Calculated properties

Nb2AsP [P-6m2]; PBEsol; lowest q = 0 optical phonon frequency ν_opt (minus sign if imaginary): 210.0 1/cm